Relaxed structures from a DFT study of P on O's site in free-standing monolayer BiOCl

They can include metastable forms and reference structures, such as a clean host or a free molecule. Learned potentials proposed many of the starting structures, and made any amorphous part.

A slab (Bi50Cl50O49P, charge -2, net moment 1 μB), relaxed in r2SCAN+rVV10:
150
Lattice="19.2536 0 0 0 19.2536 0 0 0 21" pbc="T T F"
Cl 18.885 18.947 7.596
Cl 15.221 4.031 7.72
Cl 19.183 3.962 7.741
Cl 4.124 19.068 7.664
Cl 11.512 0.011 7.844
Cl 4.018 4.059 7.803
Cl 11.54 11.553 7.85
Cl 3.892 15.322 7.816
Cl 15.338 15.33 7.849
Cl 19.213 15.3 7.838
Cl 7.735 15.362 7.838
Cl 11.518 15.362 7.843
Cl 15.246 19.095 7.811
Cl 7.76 3.885 7.854
Cl 11.519 3.865 7.859
Cl 11.538 7.739 7.851
Cl 0.015 7.759 7.887
Cl 3.879 7.758 7.885
Cl 7.748 7.76 7.853
Cl 15.357 7.774 7.858
Cl 0.009 11.529 7.875
Cl 3.84 11.531 7.861
Cl 7.71 11.55 7.853
Cl 15.4 11.546 7.86
Cl 7.765 19.243 7.856
Bi 1.995 1.698 8.734
Bi 17.127 2.028 9.049
Bi 1.958 17.299 9.205
Bi 5.8 17.313 9.227
Bi 17.31 17.333 9.207
Bi 9.608 1.93 9.266
Bi 13.415 1.91 9.25
Bi 5.789 1.985 9.285
Bi 5.812 5.829 9.271
Bi 9.633 5.801 9.289
Bi 13.466 5.812 9.254
Bi 17.317 5.798 9.262
Bi 1.934 9.616 9.293
Bi 5.79 9.64 9.298
Bi 9.632 9.65 9.285
Bi 13.468 9.647 9.285
Bi 17.323 9.633 9.288
Bi 1.929 13.46 9.256
Bi 5.786 13.471 9.276
Bi 9.625 13.471 9.279
Bi 13.458 13.467 9.28
Bi 17.316 13.482 9.277
Bi 9.618 17.322 9.28
Bi 13.445 17.292 9.261
Bi 1.972 5.772 9.356
P 0.069 1.98 10.345
O 2.145 19.215 10.274
O 17.115 3.906 10.369
O 0.022 17.33 10.448
O 9.623 0.009 10.529
O 7.691 1.934 10.541
O 11.547 1.935 10.525
O 15.351 1.886 10.496
O 5.852 3.92 10.514
O 9.628 3.858 10.537
O 13.472 3.863 10.494
O 3.966 5.857 10.546
O 15.341 5.853 10.532
O 9.646 7.736 10.547
O 13.441 7.751 10.545
O 15.39 9.653 10.541
O 1.923 11.555 10.543
O 0.006 13.476 10.532
O 3.852 13.468 10.518
O 7.71 13.46 10.545
O 15.386 13.46 10.533
O 1.926 15.395 10.499
O 5.813 15.362 10.529
O 9.621 15.383 10.537
O 13.426 15.353 10.542
O 3.894 17.249 10.456
O 7.726 17.314 10.542
O 15.292 17.272 10.537
O 17.226 19.12 10.536
O 5.788 19.223 10.477
O 13.423 19.242 10.496
O 4.027 1.999 10.617
O 7.752 5.821 10.574
O 11.542 5.793 10.555
O 19.192 5.79 10.552
O 1.933 7.688 10.588
O 17.309 7.736 10.565
O 5.835 7.765 10.572
O 0.005 9.624 10.56
O 3.855 9.64 10.553
O 7.725 9.661 10.555
O 11.544 9.657 10.558
O 5.78 11.556 10.561
O 9.628 11.56 10.563
O 13.468 11.558 10.565
O 17.332 11.553 10.554
O 11.532 13.46 10.551
O 17.314 15.37 10.554
O 11.521 17.311 10.557
O 2.028 4.175 10.817
Bi 3.838 0.054 11.679
Bi 15.398 3.86 11.726
Bi 3.927 3.861 11.835
Bi 7.727 3.877 11.813
Bi 11.562 3.863 11.796
Bi 3.882 7.713 11.843
Bi 7.724 7.731 11.827
Bi 11.555 7.724 11.814
Bi 15.382 7.714 11.814
Bi 19.234 7.727 11.821
Bi 0.003 11.564 11.813
Bi 3.85 11.565 11.804
Bi 7.709 11.564 11.824
Bi 11.545 11.559 11.829
Bi 15.397 11.561 11.809
Bi 0.003 15.401 11.756
Bi 3.862 15.423 11.771
Bi 7.696 15.398 11.803
Bi 11.538 15.389 11.812
Bi 15.385 15.398 11.798
Bi 7.679 19.249 11.793
Bi 11.532 19.246 11.799
Bi 15.359 19.219 11.755
Bi 19.108 19.159 11.837
Bi 0.172 3.998 11.962
Cl 17.32 1.832 13.168
Cl 9.639 1.927 13.198
Cl 13.431 1.925 13.195
Cl 1.981 1.986 13.219
Cl 9.657 5.773 13.239
Cl 13.447 5.793 13.209
Cl 17.205 5.844 13.224
Cl 17.337 9.647 13.237
Cl 1.919 9.668 13.222
Cl 13.466 9.651 13.249
Cl 1.908 13.492 13.202
Cl 5.776 13.477 13.229
Cl 13.463 13.466 13.245
Cl 17.344 13.47 13.22
Cl 1.994 17.277 13.154
Cl 5.796 17.303 13.178
Cl 9.614 17.343 13.226
Cl 13.414 17.305 13.225
Cl 5.894 1.908 13.269
Cl 5.871 5.854 13.256
Cl 5.79 9.667 13.251
Cl 9.641 9.655 13.259
Cl 9.618 13.475 13.251
Cl 17.198 17.223 13.252
Cl 2.039 5.998 13.404

A slab (Bi50Cl50O49P, charge -2, net moment 1 μB), relaxed in r2SCAN+rVV10:
150
Lattice="19.2536 0 0 0 19.2536 0 0 0 21" pbc="T T F"
Cl 0.001 15.249 7.642
Cl 4.018 19.22 7.636
Cl 15.235 19.219 7.636
Cl 7.722 0.019 7.709
Cl 11.531 0.018 7.709
Cl 7.705 3.861 7.72
Cl 11.55 3.861 7.72
Cl 7.708 7.709 7.713
Cl 11.547 7.709 7.713
Cl 3.838 11.528 7.726
Cl 7.71 11.524 7.691
Cl 11.545 11.524 7.691
Cl 15.418 11.528 7.726
Cl 3.913 15.324 7.699
Cl 15.342 15.323 7.699
Cl 7.721 15.369 7.683
Cl 11.533 15.369 7.683
Cl 15.349 3.949 7.767
Cl 3.904 3.95 7.767
Cl 0.001 7.724 7.786
Cl 3.857 7.725 7.761
Cl 15.398 7.725 7.762
Cl 0.001 11.533 7.763
Cl 0.001 19.243 7.758
Cl 0 3.868 7.892
Bi 5.775 1.942 9.136
Bi 9.628 1.926 9.115
Bi 13.481 1.942 9.137
Bi 9.628 5.781 9.144
Bi 5.781 9.624 9.147
Bi 9.627 9.624 9.127
Bi 13.473 9.624 9.148
Bi 1.928 13.488 9.134
Bi 5.794 13.454 9.114
Bi 9.627 13.455 9.109
Bi 13.46 13.454 9.114
Bi 17.324 13.488 9.134
Bi 1.904 17.325 9.144
Bi 5.774 17.303 9.094
Bi 9.627 17.322 9.108
Bi 13.481 17.303 9.095
Bi 17.35 17.325 9.144
Bi 1.989 1.834 9.218
Bi 17.266 1.834 9.218
Bi 1.938 5.753 9.235
Bi 5.78 5.796 9.157
Bi 13.476 5.796 9.158
Bi 17.319 5.752 9.236
Bi 1.928 9.619 9.174
Bi 17.325 9.618 9.174
O 0 17.177 10.256
O 2.219 19.142 10.273
O 17.035 19.142 10.272
O 7.708 1.927 10.386
O 11.546 1.927 10.387
O 5.804 3.873 10.414
O 9.627 3.851 10.386
O 13.451 3.872 10.414
O 7.721 5.792 10.415
O 11.533 5.792 10.416
O 5.809 7.733 10.42
O 9.628 7.71 10.397
O 13.446 7.733 10.42
O 3.859 9.645 10.413
O 7.716 9.632 10.397
O 11.539 9.632 10.397
O 15.396 9.645 10.414
O 5.792 11.544 10.406
O 9.627 11.538 10.384
O 13.462 11.544 10.407
O 1.921 11.564 10.419
O 17.334 11.564 10.419
O 7.728 13.448 10.38
O 11.526 13.448 10.38
O 0 13.514 10.402
O 3.879 13.456 10.385
O 15.375 13.456 10.385
O 5.828 15.343 10.376
O 13.426 15.343 10.376
O 1.973 15.382 10.43
O 9.627 15.389 10.355
O 17.281 15.382 10.43
O 3.948 17.22 10.402
O 15.306 17.22 10.402
O 7.714 17.312 10.374
O 11.54 17.312 10.375
O 5.792 19.244 10.353
O 9.627 19.25 10.366
O 13.462 19.243 10.354
O 3.889 1.97 10.47
O 15.365 1.969 10.471
O 0 5.833 10.476
O 3.91 5.828 10.456
O 15.344 5.827 10.457
O 1.937 7.722 10.48
O 17.317 7.722 10.481
O 0 9.631 10.45
O 1.972 3.975 10.574
O 17.281 3.973 10.573
P 0 1.706 10.895
Bi 7.716 15.391 11.636
Bi 11.538 15.391 11.636
Bi 0 15.473 11.606
Bi 3.899 19.191 11.631
Bi 7.708 19.245 11.637
Bi 11.547 19.245 11.637
Bi 15.356 19.191 11.632
Bi 7.711 3.847 11.666
Bi 11.544 3.846 11.667
Bi 3.89 3.874 11.724
Bi 15.366 3.875 11.725
Bi 3.873 7.721 11.715
Bi 7.713 7.71 11.674
Bi 11.541 7.71 11.674
Bi 15.382 7.72 11.716
Bi 0.001 7.771 11.723
Bi 7.713 11.549 11.661
Bi 11.542 11.549 11.661
Bi 0 11.608 11.69
Bi 3.855 11.56 11.668
Bi 15.398 11.56 11.669
Bi 3.903 15.366 11.652
Bi 15.351 15.366 11.653
Bi 0.003 4.061 11.892
Bi -0.002 0.12 12.98
Cl 5.899 1.918 13.081
Cl 9.626 1.9 13.058
Cl 13.353 1.917 13.082
Cl 5.852 5.815 13.113
Cl 9.627 5.782 13.093
Cl 13.402 5.815 13.114
Cl 9.627 9.638 13.097
Cl 1.932 9.677 13.112
Cl 5.807 9.655 13.106
Cl 13.447 9.656 13.106
Cl 17.323 9.677 13.113
Cl 1.941 13.451 13.086
Cl 5.822 13.45 13.088
Cl 9.627 13.465 13.079
Cl 13.433 13.45 13.088
Cl 17.314 13.451 13.086
Cl 5.865 17.278 13.078
Cl 9.626 17.328 13.055
Cl 13.388 17.277 13.079
Cl 2.11 5.939 13.23
Cl 17.144 5.938 13.23
Cl 2.082 17.287 13.188
Cl 17.173 17.285 13.188
Cl 2.277 1.884 13.361
Cl 16.975 1.88 13.364

A slab (Bi50Cl50O49P, charge -2, net moment 1 μB), relaxed in HSE06:
150
Lattice="19.2772 0 0 0 19.2772 0 0 0 21" pbc="T T F"
Cl 0.003 15.266 7.513
Cl 15.239 19.25 7.525
Cl 4.019 19.26 7.52
Cl 7.728 0.017 7.617
Cl 11.552 0.02 7.619
Cl 7.727 3.834 7.602
Cl 11.589 3.842 7.625
Cl 7.735 7.721 7.592
Cl 11.572 7.699 7.598
Cl 3.869 7.754 7.628
Cl 0.004 11.542 7.633
Cl 11.547 11.535 7.569
Cl 15.434 11.527 7.591
Cl 3.846 11.556 7.605
Cl 7.721 11.552 7.574
Cl 15.336 15.336 7.577
Cl 3.924 15.354 7.591
Cl 7.717 15.406 7.583
Cl 11.534 15.404 7.567
Cl 3.916 3.949 7.666
Cl 15.377 3.932 7.677
Cl 0.005 7.732 7.663
Cl 15.412 7.719 7.65
Cl 0.009 19.261 7.655
Cl 0.001 3.866 7.806
Bi 9.649 1.923 9.03
Bi 9.648 5.786 9.049
Bi 5.799 9.636 9.037
Bi 9.642 9.633 9.019
Bi 13.487 9.62 9.038
Bi 1.923 13.498 9.022
Bi 5.8 13.479 9.013
Bi 9.634 13.472 9.009
Bi 13.47 13.464 9.004
Bi 17.329 13.477 9.017
Bi 1.888 17.331 9.033
Bi 5.771 17.343 9.008
Bi 9.632 17.345 9.022
Bi 13.484 17.305 9
Bi 17.367 17.324 9.028
Bi 2.01 1.814 9.12
Bi 13.516 1.928 9.058
Bi 5.797 1.973 9.05
Bi 17.374 5.729 9.148
Bi 1.955 5.78 9.142
Bi 5.787 5.8 9.057
Bi 13.503 5.788 9.06
Bi 1.939 9.633 9.056
Bi 17.343 9.613 9.057
Bi 17.301 1.816 9.155
O 19.262 17.178 10.136
O 17.034 19.137 10.141
O 2.243 19.16 10.125
O 15.388 13.44 10.248
O 7.72 1.917 10.289
O 11.574 1.919 10.295
O 9.645 3.847 10.287
O 5.85 3.881 10.287
O 13.489 3.87 10.328
O 7.744 5.803 10.309
O 11.556 5.785 10.31
O 3.926 5.873 10.322
O 9.65 7.714 10.282
O 13.47 7.731 10.308
O 5.837 7.753 10.303
O 0.001 9.639 10.323
O 7.735 9.649 10.282
O 11.553 9.635 10.283
O 15.413 9.648 10.291
O 3.871 9.663 10.288
O 13.467 11.547 10.286
O 1.925 11.578 10.297
O 5.803 11.562 10.291
O 9.637 11.552 10.267
O 17.353 11.566 10.291
O 3.881 13.479 10.278
O 7.736 13.475 10.274
O 11.531 13.459 10.269
O 19.271 13.519 10.274
O 1.968 15.396 10.312
O 5.819 15.364 10.282
O 9.632 15.413 10.255
O 13.422 15.35 10.251
O 17.288 15.381 10.307
O 15.315 17.225 10.312
O 3.947 17.252 10.317
O 7.711 17.342 10.28
O 11.555 17.337 10.275
O 5.77 19.273 10.276
O 9.64 19.271 10.283
O 13.504 19.255 10.277
O 3.874 1.99 10.381
O 15.413 1.961 10.396
O 15.372 5.812 10.365
O 0.01 5.853 10.374
O 1.944 7.743 10.364
O 17.338 7.731 10.369
O 1.971 4.024 10.504
O 17.328 3.971 10.482
P 0.029 1.69 10.843
Bi 7.718 3.86 11.55
Bi 3.862 11.567 11.544
Bi 7.723 11.561 11.54
Bi 11.555 11.556 11.538
Bi 15.41 11.563 11.534
Bi 3.898 15.374 11.529
Bi 7.72 15.41 11.526
Bi 11.554 15.399 11.517
Bi 19.257 15.473 11.481
Bi 3.893 19.208 11.512
Bi 15.374 19.161 11.517
Bi 7.716 19.272 11.541
Bi 11.558 19.263 11.544
Bi 11.565 3.843 11.563
Bi 15.398 3.895 11.603
Bi 3.889 7.73 11.586
Bi 7.73 7.719 11.554
Bi 11.563 7.711 11.555
Bi 15.413 7.726 11.599
Bi 0.001 7.799 11.599
Bi 19.275 11.618 11.557
Bi 15.38 15.366 11.552
Bi 3.869 3.87 11.663
Bi 0.077 4.08 11.813
Bi 19.109 0.2 12.961
Cl 5.902 1.944 12.981
Cl 9.648 1.888 12.966
Cl 13.384 1.913 12.996
Cl 9.656 5.789 12.992
Cl 13.429 5.817 13.014
Cl 5.887 5.853 13.01
Cl 1.934 9.704 12.997
Cl 5.822 9.685 12.996
Cl 9.645 9.652 12.989
Cl 13.465 9.656 12.995
Cl 17.344 9.682 12.999
Cl 13.433 13.442 12.98
Cl 17.321 13.423 12.965
Cl 1.93 13.461 12.978
Cl 5.818 13.475 12.981
Cl 9.63 13.485 12.973
Cl 5.84 17.314 12.99
Cl 13.4 17.281 12.976
Cl 1.91 17.415 12.999
Cl 9.632 17.355 12.962
Cl 2.142 5.994 13.132
Cl 17.183 5.956 13.131
Cl 17.068 17.074 13.144
Cl 2.307 2.299 13.334
Cl 17.084 1.866 13.487

A slab (Bi50Cl50O49P, charge -2, net moment 1 μB), relaxed in HSE06:
150
Lattice="19.2772 0 0 0 19.2772 0 0 0 21" pbc="T T F"
Cl 18.852 18.952 7.576
Cl 4.147 19.07 7.637
Cl 19.098 3.919 7.721
Cl 15.222 4.052 7.7
Cl 11.519 0.013 7.848
Cl 4.043 4.073 7.813
Cl 3.893 15.327 7.821
Cl 7.741 15.376 7.846
Cl 15.255 19.109 7.831
Cl 7.768 3.886 7.859
Cl 11.525 3.862 7.864
Cl 11.555 7.745 7.856
Cl 0.016 7.767 7.892
Cl 3.883 7.768 7.891
Cl 7.759 7.77 7.859
Cl 15.372 7.785 7.864
Cl 0.01 11.533 7.886
Cl 3.836 11.537 7.871
Cl 7.717 11.558 7.862
Cl 11.555 11.563 7.858
Cl 15.423 11.555 7.87
Cl 15.352 15.339 7.863
Cl 19.228 15.308 7.851
Cl 11.528 15.37 7.85
Cl 7.78 19.257 7.865
Bi 1.976 1.626 8.706
Bi 17.154 2.092 9.021
Bi 1.969 17.297 9.231
Bi 5.8 17.331 9.238
Bi 17.344 17.355 9.231
Bi 9.619 1.927 9.281
Bi 13.426 1.895 9.265
Bi 5.797 2 9.309
Bi 5.817 5.831 9.284
Bi 9.646 5.806 9.307
Bi 13.484 5.816 9.265
Bi 17.343 5.812 9.274
Bi 1.934 9.622 9.313
Bi 5.799 9.646 9.32
Bi 17.344 9.647 9.312
Bi 9.645 9.657 9.304
Bi 13.487 9.654 9.306
Bi 1.931 13.462 9.28
Bi 5.792 13.481 9.299
Bi 9.636 13.482 9.299
Bi 13.473 13.479 9.302
Bi 17.333 13.498 9.306
Bi 9.625 17.337 9.299
Bi 13.462 17.305 9.28
Bi 1.99 5.783 9.391
O 2.216 19.241 10.223
O 17.107 3.906 10.338
P 0.062 1.948 10.352
O 9.631 0.005 10.542
O 11.56 1.933 10.531
O 15.372 1.872 10.496
O 5.868 3.935 10.526
O 9.637 3.857 10.548
O 13.493 3.862 10.499
O 15.357 5.859 10.539
O 3.856 13.475 10.533
O 1.927 15.398 10.518
O 5.821 15.371 10.543
O 9.63 15.395 10.548
O 3.896 17.244 10.465
O 0.035 17.351 10.468
O 5.784 19.235 10.486
O 13.427 19.26 10.505
O 7.692 1.932 10.552
O 7.77 5.829 10.586
O 11.556 5.793 10.563
O 19.217 5.78 10.561
O 3.973 5.87 10.554
O 1.935 7.684 10.599
O 9.662 7.743 10.556
O 17.331 7.743 10.58
O 5.844 7.775 10.589
O 13.457 7.756 10.556
O 0.006 9.627 10.576
O 3.857 9.645 10.569
O 7.737 9.668 10.566
O 11.56 9.665 10.571
O 15.409 9.659 10.556
O 1.924 11.562 10.558
O 5.785 11.562 10.576
O 9.64 11.568 10.576
O 13.485 11.568 10.58
O 17.353 11.559 10.571
O 0.005 13.485 10.551
O 7.718 13.468 10.559
O 11.543 13.47 10.564
O 15.405 13.47 10.55
O 13.436 15.363 10.556
O 17.335 15.384 10.576
O 7.734 17.332 10.553
O 11.529 17.327 10.572
O 15.288 17.287 10.557
O 17.244 19.086 10.603
O 4.073 2.01 10.667
O 2.049 4.182 10.841
Bi 3.85 0.059 11.668
Bi 15.409 3.854 11.708
Bi 7.747 3.883 11.818
Bi 11.577 3.864 11.796
Bi 7.736 7.736 11.83
Bi 11.572 7.728 11.815
Bi 15.401 7.712 11.819
Bi 19.25 7.726 11.826
Bi 0 11.57 11.825
Bi 3.855 11.572 11.812
Bi 7.721 11.573 11.83
Bi 11.557 11.566 11.835
Bi 15.413 11.569 11.816
Bi 0.007 15.406 11.766
Bi 3.867 15.435 11.782
Bi 7.7 15.412 11.806
Bi 11.548 15.402 11.815
Bi 15.4 15.416 11.809
Bi 15.358 19.236 11.758
Bi 7.684 19.266 11.796
Bi 11.536 19.262 11.804
Bi 3.948 3.86 11.858
Bi 3.893 7.722 11.851
Bi 19.059 19.165 11.88
Bi 0.216 3.981 11.971
Cl 17.351 1.8 13.197
Cl 9.651 1.927 13.212
Cl 13.44 1.93 13.21
Cl 1.995 2.039 13.247
Cl 13.464 5.791 13.222
Cl 17.23 5.842 13.23
Cl 1.918 9.677 13.24
Cl 1.904 13.498 13.224
Cl 5.786 13.485 13.249
Cl 17.368 13.471 13.241
Cl 1.994 17.285 13.167
Cl 5.808 17.313 13.196
Cl 13.414 17.319 13.247
Cl 9.618 17.368 13.243
Cl 5.918 1.913 13.299
Cl 9.675 5.769 13.257
Cl 5.887 5.87 13.278
Cl 17.364 9.645 13.256
Cl 5.794 9.674 13.272
Cl 9.656 9.663 13.277
Cl 13.482 9.655 13.267
Cl 9.627 13.484 13.268
Cl 13.476 13.475 13.264
Cl 17.195 17.214 13.302
Cl 2.037 6.007 13.424

A slab (Bi50Cl50O49P, charge +2, net moment 1 μB), relaxed in HSE06:
150
Lattice="19.2772 0 0 0 19.2772 0 0 0 21" pbc="T T F"
Cl 3.86 0.2 7.48
Cl 15.462 3.806 7.494
Cl 19.12 15.448 7.526
Cl 7.72 0.022 7.622
Cl 11.563 0.01 7.626
Cl 15.442 0.117 7.595
Cl 3.8 3.839 7.623
Cl 7.714 3.877 7.619
Cl 11.551 3.868 7.615
Cl 19.239 3.873 7.641
Cl 3.829 7.694 7.648
Cl 7.702 7.712 7.632
Cl 11.588 7.708 7.629
Cl 15.438 7.705 7.633
Cl 19.261 7.693 7.645
Cl 3.862 11.564 7.632
Cl 7.737 11.555 7.626
Cl 11.598 11.584 7.631
Cl 15.415 11.581 7.626
Cl 19.26 11.58 7.63
Cl 3.927 15.359 7.617
Cl 7.728 15.411 7.626
Cl 11.61 15.463 7.639
Cl 15.458 15.5 7.634
Cl 0.078 19.25 7.633
Bi 17.068 2.098 8.756
Bi 2.126 1.801 8.896
Bi 5.844 1.939 8.982
Bi 9.615 1.942 8.997
Bi 13.382 1.935 8.989
Bi 1.908 5.724 9.021
Bi 5.793 5.802 9.006
Bi 9.622 5.794 9.005
Bi 13.447 5.838 9.012
Bi 17.375 5.838 9.008
Bi 1.928 9.614 9.006
Bi 5.786 9.634 9.003
Bi 9.644 9.639 9.01
Bi 13.502 9.657 9.005
Bi 17.352 9.651 9.007
Bi 1.976 13.473 9.003
Bi 5.809 13.467 8.971
Bi 9.647 13.486 9.001
Bi 13.496 13.483 8.997
Bi 17.361 13.461 8.982
Bi 17.48 17.227 8.951
Bi 5.815 17.292 9.001
Bi 1.9 17.376 9.013
Bi 9.66 17.352 8.994
Bi 13.523 17.353 9.013
O 2.185 19.247 10.113
O 5.782 0.003 10.227
O 3.894 1.971 10.234
O 15.383 1.959 10.17
O 17.366 3.798 10.226
O 0.003 13.518 10.241
O 17.33 15.425 10.24
O 0.029 17.202 10.15
O 13.467 0.033 10.278
O 7.716 1.939 10.268
O 11.534 1.937 10.27
O 1.842 3.801 10.306
O 5.797 3.878 10.27
O 9.633 3.876 10.263
O 13.472 3.87 10.254
O 3.831 5.749 10.269
O 7.707 5.806 10.264
O 11.565 5.801 10.266
O 15.426 5.766 10.257
O 19.252 5.788 10.305
O 1.914 7.704 10.275
O 5.764 7.704 10.273
O 9.645 7.721 10.279
O 13.502 7.709 10.268
O 17.353 7.724 10.272
O 3.848 9.628 10.272
O 7.717 9.631 10.262
O 11.581 9.64 10.274
O 15.423 9.642 10.273
O 0.003 9.652 10.272
O 5.796 11.549 10.267
O 1.938 11.582 10.259
O 9.665 11.565 10.264
O 13.498 11.578 10.259
O 17.349 11.576 10.266
O 3.885 13.479 10.256
O 7.741 13.478 10.261
O 11.591 13.518 10.268
O 15.417 13.506 10.272
O 1.976 15.394 10.289
O 5.816 15.386 10.255
O 9.659 15.426 10.266
O 13.537 15.465 10.264
O 3.922 17.289 10.29
O 7.705 17.335 10.255
O 11.578 17.36 10.261
O 15.481 17.457 10.288
O 9.626 19.274 10.259
O 17.578 0.341 10.405
P 18.975 0.852 10.976
Bi 11.503 0.005 11.539
Bi 15.285 0.009 11.541
Bi 3.881 3.863 11.499
Bi 7.7 3.865 11.546
Bi 11.537 3.882 11.53
Bi 15.371 3.898 11.48
Bi 3.849 7.72 11.521
Bi 7.712 7.717 11.534
Bi 11.552 7.736 11.543
Bi 15.417 7.738 11.528
Bi 0.006 7.771 11.549
Bi 0.015 11.606 11.526
Bi 3.866 11.555 11.534
Bi 7.714 11.565 11.521
Bi 11.576 11.568 11.529
Bi 15.435 11.582 11.543
Bi 0.057 15.447 11.466
Bi 3.911 15.376 11.508
Bi 7.732 15.407 11.53
Bi 11.556 15.421 11.514
Bi 15.423 15.399 11.493
Bi 3.888 19.224 11.464
Bi 7.692 19.268 11.524
Bi 19.273 3.962 11.57
Cl 9.634 1.925 12.902
Cl 13.496 1.92 12.889
Cl 5.824 1.96 12.889
Cl 1.832 5.727 12.928
Cl 13.528 5.746 12.898
Cl 17.365 5.74 12.902
Cl 5.767 5.765 12.904
Cl 9.649 5.795 12.91
Cl 1.922 9.641 12.908
Cl 5.771 9.626 12.901
Cl 9.664 9.636 12.907
Cl 13.511 9.634 12.905
Cl 17.344 9.644 12.907
Cl 1.937 13.465 12.906
Cl 5.816 13.472 12.901
Cl 9.679 13.516 12.899
Cl 13.533 13.541 12.898
Cl 17.322 13.492 12.89
Cl 5.835 17.336 12.909
Cl 9.649 17.359 12.901
Cl 13.578 17.488 12.92
Cl 1.862 17.44 13.004
Cl 1.911 1.944 13.124
Cl 17.374 17.475 13.068
Bi 19.179 0.138 13.52
Cl 17.214 1.953 13.506

A slab (Bi50Cl50O49P, charge +1), relaxed in HSE06:
150
Lattice="19.2772 0 0 0 19.2772 0 0 0 21" pbc="T T F"
Cl 15.197 18.931 7.618
Cl 19.118 19.192 7.712
Cl 4.055 3.939 7.785
Cl 3.99 19.113 7.768
Cl 7.745 3.849 7.907
Cl 11.535 3.849 7.895
Cl 15.387 3.978 7.901
Cl 7.733 7.727 7.925
Cl 11.534 7.748 7.926
Cl 3.901 7.757 7.925
Cl 15.38 7.761 7.94
Cl 15.439 11.541 7.929
Cl 19.269 11.528 7.928
Cl 3.857 11.56 7.916
Cl 7.713 11.58 7.919
Cl 11.553 11.569 7.926
Cl 0.007 15.335 7.86
Cl 15.397 15.313 7.878
Cl 3.862 15.377 7.875
Cl 7.725 15.393 7.905
Cl 11.55 15.372 7.906
Cl 7.747 19.263 7.894
Cl 11.522 19.263 7.897
Cl 19.271 7.759 7.951
Cl 19.234 3.718 8.165
Bi 16.954 1.526 8.828
Bi 2.308 1.835 9.094
Bi 17.322 17.2 9.183
Bi 2 17.26 9.2
Bi 9.651 1.914 9.299
Bi 5.926 1.957 9.264
Bi 13.381 1.978 9.267
Bi 5.82 5.811 9.299
Bi 9.635 5.806 9.328
Bi 13.439 5.846 9.309
Bi 1.951 9.631 9.316
Bi 5.805 9.646 9.32
Bi 17.339 9.638 9.336
Bi 9.637 9.66 9.327
Bi 13.469 9.656 9.34
Bi 1.943 13.448 9.272
Bi 17.328 13.428 9.277
Bi 5.818 13.47 9.294
Bi 9.643 13.489 9.311
Bi 13.469 13.466 9.313
Bi 5.833 17.327 9.269
Bi 9.649 17.332 9.308
Bi 13.459 17.306 9.264
Bi 2.022 5.834 9.376
Bi 17.238 5.892 9.407
P 19.148 2.492 9.905
O 17.233 19.204 10.293
O 15.401 1.935 10.423
O 2.192 3.878 10.383
O 1.981 19.249 10.393
O 3.964 1.865 10.513
O 11.566 1.921 10.549
O 5.813 3.858 10.524
O 13.446 3.861 10.514
O 0.009 13.464 10.541
O 1.937 15.407 10.509
O 17.355 15.38 10.526
O 0.009 17.303 10.451
O 3.867 17.316 10.495
O 15.396 17.283 10.487
O 5.831 19.233 10.526
O 13.489 19.259 10.484
O 7.728 1.919 10.562
O 9.641 3.852 10.574
O 0.071 5.839 10.608
O 7.732 5.789 10.592
O 11.543 5.801 10.599
O 3.929 5.868 10.582
O 15.283 5.891 10.586
O 1.974 7.746 10.617
O 9.634 7.727 10.582
O 5.834 7.75 10.588
O 13.422 7.77 10.601
O 0.008 9.63 10.591
O 15.401 9.65 10.601
O 3.887 9.657 10.581
O 7.725 9.668 10.598
O 11.534 9.675 10.604
O 1.939 11.558 10.572
O 5.794 11.58 10.581
O 9.631 11.586 10.597
O 13.484 11.57 10.605
O 17.351 11.556 10.584
O 3.862 13.49 10.553
O 7.711 13.5 10.574
O 11.558 13.486 10.584
O 15.421 13.477 10.564
O 5.788 15.401 10.562
O 9.645 15.403 10.582
O 13.484 15.373 10.574
O 7.736 17.32 10.565
O 11.556 17.322 10.572
O 9.647 19.266 10.555
O 17.325 7.724 10.655
O 17.224 4.229 10.786
Bi 0.094 19.067 11.701
Bi 15.414 19.267 11.686
Bi 3.841 3.859 11.773
Bi 7.714 3.877 11.836
Bi 11.536 3.873 11.839
Bi 15.357 3.871 11.799
Bi 0.009 11.558 11.843
Bi 3.871 11.563 11.829
Bi 19.271 15.329 11.759
Bi 3.896 15.378 11.767
Bi 7.727 15.406 11.832
Bi 11.557 15.404 11.842
Bi 15.384 15.394 11.784
Bi 11.584 19.249 11.817
Bi 3.94 19.259 11.757
Bi 7.736 19.251 11.828
Bi 3.915 7.741 11.873
Bi 7.718 7.731 11.855
Bi 11.54 7.739 11.862
Bi 0.038 7.767 11.865
Bi 15.359 7.752 11.9
Bi 7.719 11.573 11.851
Bi 11.547 11.576 11.862
Bi 15.412 11.565 11.852
Bi 19.079 4.106 12.004
Cl 1.86 1.92 12.981
Cl 17.388 1.979 13.015
Cl 17.481 17.511 13.102
Cl 5.785 1.841 13.182
Cl 9.655 1.908 13.195
Cl 13.495 1.855 13.158
Cl 9.634 5.742 13.235
Cl 2.056 5.816 13.222
Cl 5.836 5.799 13.216
Cl 13.437 5.801 13.235
Cl 1.934 9.67 13.244
Cl 17.356 9.684 13.239
Cl 1.903 13.533 13.202
Cl 5.747 13.535 13.222
Cl 9.632 13.52 13.247
Cl 13.523 13.521 13.236
Cl 17.399 13.526 13.207
Cl 5.755 17.36 13.196
Cl 9.652 17.357 13.223
Cl 13.534 17.366 13.172
Cl 1.726 17.553 13.17
Cl 5.803 9.674 13.251
Cl 9.626 9.672 13.257
Cl 13.474 9.67 13.265
Cl 17.25 5.933 13.382
